Computed values

formula & system & functional & remark & result \\
\hline
amorphous SiO$_{2}$ film surface with an areal OH density of 4.1/nm² & reaction Mo(MeCp)(CO)2(NO) → Mo(MeCp)(CO)(NO)* + CO (Mo(MeCp)(CO)2(NO) = dicarbonyl(methylcyclopentadienyl)(nitrosyl)molybdenum) at a full inhibitor layer of acetic acid (bound by AcOH + OH* → C2H3O2* + H2O; 3.4 per nm²), less one molecule per cell,, 1.45 nm² supercell, gas pressure 10 Pa & transition-state theory on rev-vdW-DF2//r2SCAN+rVV10 & not checked against measurements; an unconfirmed saddle; one patch of a glass that a learned potential made; the slab has a lower form; with estimated vibrations & log10 of the first-order rate constant for reaction of the adsorbed species, in s⁻¹, at 250 °C -5.2 \\
bare (0001) face of ruthenium & bis(ethylcyclopentadienyl)ruthenium adsorbed on a full inhibitor layer of octylphosphonic acid (bound by OctPO3H2 → PC8H18O3* + ½ H2; 5.7 per nm²), less one molecule per cell,, 1.57 nm² surface unit cell & transition-state theory on r2SCAN+rVV10 & not checked against measurements; the reference layer relaxed to a lower form; with estimated vibrations & log10 of the molecular desorption rate constant in s⁻¹ at 150 °C 12.2 \\
(111)-oriented TiN terminated by a full monolayer of NH instead of the next plane of nitrogen & reaction Ru(tmm)(CO)3 → Ru(tmm)(CO)2* + CO (Ru(tmm)(CO)3 = tricarbonyl(trimethylenemethane)ruthenium), 0.93 nm² surface unit cell & rev-vdW-DF2//r2SCAN+rVV10 & r2SCAN+rVV10 missed its lab check on barriers & activation energy from the adsorbed state 1.68 eV; TS energy relative to separated reactants 1.26 eV \\
aminated monoclinic HfO$_{2}$(001) surface with 3.8 NH$_{2}$ and 3.8 OH groups per nm² (all in bridging sites) & reaction O-H* + MoF6 → O-MoF5* + HF, 1.06 nm² supercell, gas pressure 10 Pa & transition-state theory on rev-vdW-DF2//r2SCAN+rVV10 & not checked against measurements; the slab has a lower form & Arrhenius activation energy for desorption of the gaseous product at 250 °C 0.55 eV; log10(k$_{des}$/s⁻¹) of the gaseous product at 250 °C 11.1 \\
bare (110) face of tungsten & reaction [C2H6N]* + WF6 → F* + [C2H6N]WF5 at a full inhibitor layer of bis(dimethylamino)dimethylsilane (bound by SiMe2(NMe2)2 → SiC4H12N* + C2H6N*; 1.3 per nm²), 1.48 nm² surface unit cell & optB88-vdW//r2SCAN+rVV10 & not checked against measurements; other bonds change too & ΔE, separated reactants → adsorbed products -0.66 eV; reaction energy from the separated reactants to the separated products 0.43 eV \\
bare (111) face of copper & reaction [C7H8N]* + Ru(EtCp)2 → EtCp* + [C7H8N]Ru(EtCp) (Ru(EtCp)2 = bis(ethylcyclopentadienyl)ruthenium) at a full inhibitor layer of p-toluidine (bound by toluidine → C7H8N* + ½ H2; 4.0 per nm²), 1.48 nm² supercell, gas pressure 10 Pa & transition-state theory on optB88-vdW//r2SCAN+rVV10 & not checked against measurements; a higher saddle may lie on the way; a surface atom is drawn up, over an unknown barrier; an inhibitor lifts off the surface, over an unknown barrier; from a constrained structure, not a true saddle; the products lie above the transition state; with estimated vibrations & log10 of the first-order rate constant for reaction of the adsorbed species, in s⁻¹, at 250 °C -22.0 \\
amorphous MoO3 with 4.1 OH per nm² (a model of molybdenum's native oxide), carrying the product of O-H* + Mo(NtBu)2(NMe2)2 → O-Mo(NtBu)2(NMe2)* + HNMe2 & H2 adsorbed, 1.46 nm² surface unit cell & transition-state theory on rev-vdW-DF2//r2SCAN+rVV10 & not checked against measurements; one patch of a glass that a learned potential made & Arrhenius desorption activation energy of the intact molecule at 250 °C 0.01 eV; log10 of the molecular desorption rate constant in s⁻¹ at 150 °C 12.9; log10 of the molecular desorption rate constant in s⁻¹ at 250 °C 12.9; log10 of the molecular desorption rate constant in s⁻¹ at 350 °C 12.9; log10 of the molecular desorption rate constant in s⁻¹ at 450 °C 12.9 \\